Computed values

| crystal | space group | system | method | remark | result | experiment |
|---|---|---|---|---|---|---|
| Bi$_2$O$_2$Se (bismuth oxyselenide) | I4/mmm | at 5 GPa | DFT-r2SCAN | - | elastic stiffness coefficient c$_{33}$ 157.7 GPa; elastic stiffness coefficient c$_{44}$ 24.02 GPa; Poisson's ratio (Hill) 0.333; isotropic aggregate V$_P$ 4.082 km/s; polycrystalline transverse sound velocity 2.043 km/s; Debye temperature Θ$_D$ from the average sound velocity 261.8 K | Bi2O2Se (I4/mmm) at ambient pressure: Poisson's ratio = 0.36, longitudinal speed of sound = 3541 m/s, transverse speed of sound = 1637 m/s |
| TaPt$_2$Ag | I4/mmm | - | DFT-HSE06 | - | bulk elastic modulus 244 GPa | - |
| GaAlN$_2$ | P4/nmm | +3% shear strain between [110] and [001] | DFT-r2SCAN | - | lowest optical-branch frequency at the BZ center (negative for an imaginary mode) 170.8 cm-1; directionally averaged lattice thermal conductivity κ$_L$ at 300 K 19.40 W m-1 K-1; lattice thermal conductivity perpendicular to the c axis at 300 K 21.86 W m-1 K-1; κ$_L$,c(300 K) 14.47 W m-1 K-1; directionally averaged lattice thermal conductivity at 300 K without isotope scattering 19.50 W m-1 K-1 | - |
| Cs$_4$SSe | R$\bar{3}$m | - | mBJ | - | calculated smallest direct gap 4.244 eV | - |
| β-cristobalite silica | I$\bar{4}$2d | +4.5% biaxial strain in the (100) plane, other dimensions held | DFT-r2SCAN | - | mean nearest-neighbor separation 1.615 Å; shortest bond length from Si to its first coordination sphere 1.611 Å; longest Si bond length in the first coordination shell 1.623 Å | - |
| ZnHgSn$_2$As$_4$ | I$\bar{4}$ | - | DFT (LDA) | - | atomic volume 25.8 Å³/atom | - |
| LiCd$_2$GaS$_4$ | I$\bar{4}$2m | +3% biaxial strain in the (001) plane | DFT-r2SCAN | - | E$_{strained}$ − E$_{unstrained}$ 5.356 meV/atom; ⟨σ$_∥$⟩ (tension positive) 1.224 GPa | - |
| CuAgS | C2/m | - | r²SCAN+D3(BJ) | doubtful: the cell and its end members may not have kept one structure | enthalpy of mixing ΔH$_{mix}$ from the C2/m end members Cu$_2$S and Ag$_2$S 11.44 meV/atom | - |
| CsKRb2Li4Te4 | I4mm | -0.75% biaxial strain in the (001) plane | PET-OMat-S (machine-learned potential) | - | E$_{strained}$ − E$_{unstrained}$ 0.379 meV/atom; ⟨σ$_∥$⟩ (tension positive) -0.245 GPa | - |
| GaAl3P3N | Amm2 | - | r²SCAN+SOC | - | atomic volume 17.8 Å³/atom | - |
| CsY2TlS4 | P-6m2 | - | HLE16 | - | average electron effective mass 1.13 m_0 | - |
| PbSnSSe | R3m | +1.6% uniaxial strain along [1-100], other dimensions held | DFT-HSE06 | - | calculated E$_g$ 0.42 eV | - |
| L12 VIr$_3$ | - | - | DFT-HSE06 | - | near-Fermi-level density of states (DOS, window half-width ≈ 0.2 eV) 0.291 states/eV per atom; ⟨v$_F$⟩ 8.026 10⁵ m/s | - |
| Mg$_5$TiGa$_2$ | C222 | - | MACE-MPA-0 (machine-learned potential) | - | Hill-averaged shear modulus G$_H$ 13.85 GPa; polycrystalline Young's modulus (Hill) 38.14 GPa; Poisson's ratio (Hill) 0.377; isotropic aggregate V$_P$ 4.630 km/s; polycrystalline transverse sound velocity 2.057 km/s; Debye temperature Θ$_D$ from the average sound velocity 256.4 K | - |
| Sn$_3$Si$_4$C$_3$ | R3m | +2% biaxial strain in the (0001) plane | DFT-r2SCAN | - | ⟨σ$_∥$⟩ (tension positive) 3.569 GPa | - |
| W$_2$SnSe$_4$STe | Cm | - | DFT (LDA) | doubtful: it includes the strain energy of another functional's geometry | enthalpy of mixing ΔH$_{mix}$ from the Cm end members W$_2$SnS$_5$Te and W$_2$SnSe$_5$Te -6.468 meV/atom | - |
| CaPtN | P4$_2$/mmc | +4.5% biaxial strain in the (110) plane | DFT-HSE06 | - | lowest optical-branch frequency at the BZ center (negative for an imaginary mode) 47.67 cm-1 | - |
| LaPtAuIn | R3m | - | SevenNet-l3i5 (machine-learned potential) | - | atomic volume 23.7 Å³/atom | - |
| Cd$_3$PbSe$_4$ | R3m | - | mBEEF | - | E$_{form}$ -0.60 eV atom⁻¹ | - |
| YSc$_5$WO$_{12}$ | P1 | +2% biaxial strain in the (001) plane, other dimensions held | DD-r²SCANH | - | calculated smallest direct gap 5.459 eV | - |
| Mo$_2$PtCu | Pmm2 | - | DFT-HSE06 | - | E$_{form}$ -0.03 eV atom⁻¹ | - |
| Sc$_3$Pd$_2$Cu | P4/mmm | - | DFT-PBEsol | without LO-TO splitting | ω$_{max}$(Γ) 260 cm-1 | - |
| BaNi$_2$P$_2$ | I4/mmm | +3.6% biaxial strain in the (001) plane, other dimensions held | DFT-HSE06 | doubtful: it relaxed to a cell whose proportions differ from the given one's by over 8% | calculated E$_g$ 0.00 eV | unstrained BaNi2P2 (122 type, I4/mmm): band gap = 0 eV (a metal, no gap) |
| LaRuCoB2 | I-4m2 | - | DFT-PBEsol | - | basal-plane resistivity scaling figure of merit (ρ$_{0λ}$) 24.77 10⁻¹⁶ Ω m²; ρ$_{0λ}$ along c 27.65 10⁻¹⁶ Ω m²; Poisson's ratio (Hill) 0.276; isotropic aggregate V$_P$ 5.470 km/s; polycrystalline transverse sound velocity 3.041 km/s; Debye temperature Θ$_D$ from the average sound velocity 416.9 K | - |